DFT results

CdAuP3 [C2/m] by PBEsol → volume per atom 19.8 Å3/atom
rhombohedral InGaMgO<sub>4</sub> [R3m, no. 160], neutral antisite In on the Ga sublattice, 28-site supercell by HSE06@PBE → calculated widest gap in the density of states around E<sub>F</sub> 3.717 eV, calculated energy of the lowest unoccupied state relative to the highest occupied state 3.717 eV
Hf2Ta2NbCN4 [Cm] by PBEsol → N(E) within ~0.4 eV of E<sub>F</sub> 0.332 states/eV per atom
Hf<sub>3</sub>SeS<sub>5</sub>, 2D form by PBEsol → ionization potential 6.14 eV
orthorhombic ordered Ga<sub>0.8</sub>Al<sub>0.2</sub>P [Imm2, no. 44] by PBEsol → volume per atom 20.2 Å3/atom
tetragonal PdAg<sub>3</sub> [I4/mmm, no. 139], (100) slab, d<sub>slab</sub> = 4.1 Å by PBE → surface energy per unit area 1.00 J/m²
CaH2 [Fm-3m], (110) surface, 22.8 Å film by r2SCAN → electron affinity (EA) 2.10 eV
orthorhombic ordered In<sub>0.5</sub>Ga<sub>0.5</sub>S<sub>0.5</sub>Te<sub>0.5</sub> [Pmn2<sub>1</sub>, no. 31], (100) slab, d<sub>slab</sub> = 6.1 Å by HSE06@PBE → ionization potential 5.51 eV